DFT results

transition-state theory on optB88-vdW//r2SCAN+rVV10 (no better than guessing on published processes) predicts that the initial uptake of (benzene)(1,3-cyclohexadiene)ruthenium after the inhibitor bis(dimethylamino)dimethylsilane (100 Pa; a layer with a one-molecule gap in each cell wherever it stays) on bare TiN(100) substrate compared with an amorphous Si₃N₄ substrate exposing 4.3 NH₂ and 4.3 NH sites per nm² (precursor at 10 Pa) (remark: r2SCAN+rVV10 missed its lab check on sticking probabilities; first steps on ideal surfaces, not a film's selectivity; one patch of a glass that a learned potential made; the limits are for a further step that takes 1 s or no time; the slab has a lower form; this approach missed its lab check on selectivity; uptake on Si3N4 may be too low; uptake on TiN(100) is rough) has a lower bound on log10 of the TiN(100):Si₃N₄ uptake-rate ratio at 150 °C of 11.7, a lower bound on log10 of the TiN(100):Si₃N₄ uptake-rate ratio at 250 °C of 10.0, a lower bound on log10 of the TiN(100):Si₃N₄ uptake-rate ratio at 350 °C of 9.5, an upper limit of the common logarithm of the ratio of the uptake rate on the (100) surface of TiN to that on Si₃N₄ at 150 °C of 17.1, an upper limit of the common logarithm of the ratio of the uptake rate on the (100) surface of TiN to that on Si₃N₄ at 250 °C of 17.2 and an upper limit of the common logarithm of the ratio of the uptake rate on the (100) surface of TiN to that on Si₃N₄ at 350 °C of 16.9.